First-principles data

crystal  space group  system  theory  electron affinity (EA) [eV]
KHgSe  C2/m  (001)-oriented surface, 7.2 Å film  PBEsol  2.41
germanium monoxide (GeO)  -  isolated sheet  r2SCAN  2.86
Hg2ZnO3  Cmc21  (100)-oriented surface, 15.8 Å film  PBEsol  5.07
CaSn2Te3  Immm  (100)-oriented surface, 11.2 Å film  LDA  4.06
InAlS2Se  Cmc21  isolated sheet, 1 layer  LDA  4.73
Ba3IrC3N3  P63/m  (0001)-oriented surface, 11.4 Å film  N12-SX  1.36
HfVO4  C2/m  (100)-oriented surface, 18.1 Å film  r2SCAN+rVV10  4.08
Ba2Nb2O7  C2/m  (110)-oriented surface, 6.2 Å film  PBEsol  2.08
ordered Sn0.25Ge0.75  Pmm2  (110)-oriented surface, 10.6 Å film, hydrogen-capped  EV93  3.16
Cs2WO2F4  C2/m  (010) surface, 12.3 Å film  HSE06  2.62
Sn2NiF6  P-3  isolated sheet, 1 layer  r2SCAN  3.98
lead hafnate (PbHfO3)  R-3  (11-20)-oriented surface, 11.3 Å film  vdW-DF2  3.12